According to r²SCAN+rVV10, a short-circuited Ru(0001)/wurtzite Al0.67Sc0.33N(0001)/Ru(0001) capacitor (8 cation planes thick, ordered alloy with zigzag chains of the rarer cation, hcp Ru strained to fit the film, abrupt single-domain model, with 2/3 N added for each outermost cation at its top interface, polarized toward the top interface, at the interface that the polarization points away from) (remark: not checked against measurements) has a 2D density of Sc(film)···Ru(electrode) close contacts of 13.3 per nm², a shortest distance from a film scandium atom to an electrode ruthenium atom of 2.70 Å and a mean separation of film Sc and electrode Ru atoms in contact across the interface of 3.13 Å.
According to r²SCAN+rVV10, the band of the torsion of OH bonded to Si (2 modes per cell) at the reacting site after the step O-H* + MoO2Cl2 → O-MoO2Cl* + HCl on Si0.5Ge0.5(100) with OH at each dimer's Si site and H at its Ge site, arranged on alternate sides of the dimer row (cell covering 1.2 square nanometres) (remark: one random arrangement of the alloy; the product may have lower forms) has an intensity-weighted ⟨ν̃_harm⟩ of 426 cm⁻¹ and a harmonic wavenumber after deuteration (H → D) of 303 cm⁻¹.
At the HISS level, As on Ga's site next to a vacancy of Ga in zinc-blende GaAs (space group F-43m) (net spin 1 μB at charge 0 and 0 μB at charge -1) (remark: the carrier changes its orbital on the way; from an extrapolated curve; such barriers missed their lab check, and real ones can be far lower) shows a classical activation energy for electron capture at charge 0, from the CC diagram of 0.51 eV.
At the r²SCAN+rVV10 level, a t-Hf0.5Zr0.5O2 (100) slab in vacuum (P42/nmc, 8 cation layers) (hkl relative to a 3.6 Å × 3.6 Å × 5.2 Å cell, alternating Hf and Zr cation planes, each surface covered with 1 HF per 37 Å² cell) (remark: not checked against measurements; it may have no barrier to the lower form; sensitive to the arrangement of H; only metastable; the k-mesh can miss a band edge) shows an ionisation energy (mean of both faces) of 7.54 eV, an electron affinity referenced to the mean vacuum level of the two surfaces of 2.92 eV and a calculated energy band gap (counting any surface states) of 4.6 eV.
According to B2GP-PLYP-D3(BJ)//ωB97X-D3(BJ), the gas-phase dissociative ionization e⁻ + BMe3(NHMe2) → BMe2(NHMe2) + CH3⁺ + 2 e⁻ (remark: not checked against measurements) has a thermochemical threshold at 0 K of 13.78 eV.
According to harmonic transition-state theory on rev-vdW-DF2, the reaction H2* → 2 H* on Al-terminated RuAl(100) precovered with 5.6 Cl per nm² (1.07 nm² cell) (remark: this method missed its lab check on clean surfaces' barriers; the search may have missed a lower arrangement of the layer) has a 200 °C forward rate constant, log10(k/s⁻¹) of 2.3, a 300 °C forward rate constant, log10(k/s⁻¹) of 4.1, a 400 °C forward rate constant, log10(k/s⁻¹) of 5.3, a log10 of the site-normalized backward rate constant in s⁻¹ at unit coverages, 300 °C of -0.1 and a log10 of the probability of reaction per impinging gas molecule at 300 °C, provided the layer does not block it of -9.2.
At the HSE06 on r²SCAN geometries level, a Ga atom (neighbours O at 1.80, 1.83 and 1.91 Å; H at 1.68 Å; nearest metal Ga at 2.71 Å; 1.68 Å from the defect) at an O vacancy holding one H (charge +1; as H on metal; the missing O was bonded to 3 Ga; nearest metals Ga at 1.6 Å, Ga at 2.2 Å, Ga at 2.7 Å, Zn at 3.2 Å and Ga at 3.5 Å) in gallium zinc oxide (amorphous, 2 Ga per 1 Zn) (remark: such values missed their lab check; a learned potential made the glass; the sign means little, as η is near 1) shows a ⁷¹Ga quadrupolar coupling constant C_Q of -18.6 MHz and an electric field gradient asymmetry parameter of 0.95.
According to rev-vdW-DF2, Mo(CO)6 adsorbate on tetragonal MoSi2(112) (Si termination) precovered with CH3 at 4.8 nm⁻² (1.65 nm² of surface per periodic cell) has a Bader charge on the adsorbate (net) of -0.03 e, a work-function difference between the surface with and without the adsorbate of 0.00 eV and a harmonic ν_max of the adsorbate of 2099 cm⁻¹.
According to RPBE ΔSCF on r²SCAN+rVV10 geometries, an F atom (bonded to Hf; accepting an H bond from N; one of 4 alike) of intact adsorbed HfF4 on TiN(111) with a full NH adlayer extending the nitrogen sublattice (adsorbed at an areal density of 1.08/nm²) (remark: its lab check passed, but had no case like this; an idealized termination) has a BE(F 1s) relative to the Fermi edge with single-line experimental calibration of 683.61 eV.
According to harmonic transition-state theory on RPBE//rev-vdW-DF2, the reaction Si3H8* + F* → SiH3SiH2SiH2* + HF* on Si/Ti-terminated Ti5Si3(0001) (remark: the program warned about an electronic state; a much lower path may exist; only an estimate, as no saddle converged) has a log10 of the forward reaction rate per site in s⁻¹ at unit coverages and 200 °C of -11.4, a log10 of the forward reaction rate per site in s⁻¹ at unit coverages and 300 °C of -7.2 and a log10 of the forward reaction rate per site in s⁻¹ at unit coverages and 400 °C of -4.1.
According to LAK on r²SCAN geometries, a Ga atom (neighbours O at 1.83, 1.84, 1.86 and 1.91 Å; nearest metal In at 3.02 Å; 5.27 Å from the defect) at an O vacancy holding one H (charge 0; as H on metal; the missing O was bonded to 1 In and 2 Zn; nearest metals Zn at 1.5 Å, Zn at 2.2 Å, In at 2.3 Å, Ga at 3.0 Å and Zn at 3.4 Å) in amorphous InGaZnO4 with a low mass density of 5.53 g cm⁻³ (remark: a learned potential made the glass; it may ionize in a larger cell; this form is never the stable one in HSE06) has an atomic s spin population ρs in the PAW sphere of 0.002 electrons, an atomic p spin population (PAW sphere) of 0.003 electrons and an atomic d spin population ρd within the PAW radius of 0.001 electrons.
At the DFT-r2SCAN level, a Zn atom (bonded to 3 O; to 4 O without the defect; 1.47 Å from the defect) at an O vacancy with one H 3.0 Å away (charge -1; as H on metal; the missing O was bonded to 1 In and 3 Zn; the metals nearest to the vacant site are Zn at 1.4 Å, Zn at 1.5 Å, In at 2.1 Å, Zn at 2.5 Å and Zn at 3.2 Å) in indium zinc oxide (amorphous, 1 In per 3 Zn) (remark: not checked against measurements; a learned potential made the glass; it may ionize in a larger cell; metals trap two of the electrons, and in HSE06 such forms are almost never as stable as charge +1; without the cell's charged background, about 0.2 eV higher per unit of positive charge; with the core hole its sign may differ) shows an initial-state zinc 1s core-electron binding energy minus its mean value in the film without defects of 0.55 eV and an initial-state Zn 1s core-level shift (CLS) from the same atom's binding energy in the pristine structure of 0.82 eV.
At the r²SCAN+rVV10 level, a gain peak (mostly the O-H stretch of hydrogen-bonded OH bonded to two Hf) in the infrared difference spectrum (after less before, reacting groups only, field normal to the surface, 20 cm-1 line width) of the step O-H* + SiMe3(NMe2) → O-SiMe3* + HNMe2 on HfO2 (amorphous, surface OH: 6.7 nm⁻²) (cell covering 1.2 square nanometres) (remark: not checked against measurements; one small patch, and a learned potential made the glass; the product may have lower forms) shows a height-matched single-line IR intensity gained per simulation cell of 10 km/mol.
At the r²SCAN+rVV10 level, the reaction O-Nb(OEt)4* + H2O → O-Nb(OH)(OEt)3* + EtOH (co-reactant's ligand exchange; following O-H* + Nb(OEt)5 → O-Nb(OEt)4* + EtOH; the grafted Nb is bonded to one O and one OH of the surface) on OH-terminated α-cristobalite SiO2(101) with 4.9 OH nm⁻² as single silanols (calculated in a cell of 1.63 square nanometers) (remark: this method missed its lab check on barriers; the path ends above the lowest product, and the step's own rise may be far lower) shows an overall activation energy (maximum energy increase from any state to any later state, including desorption) of 1.50 eV.
According to CCSD(T)//ωB97X-D3(BJ), gas-phase negative ion formation via e⁻ + NbCl5(NH3) → NbCl4(NH3) + Cl⁻ (remark: not checked against measurements) has a thermochemical threshold at 0 K of -0.55 eV.
At the r²SCAN+rVV10//rev-vdW-DF2 level, the loss of one H atom from adsorbed C2H5 to the Rh(100) surface, leaving CH3CH* and H* (remark: not checked against measurements) shows a reaction energy relative to isolated adsorbed species, without coadsorbate interactions of -0.42 eV.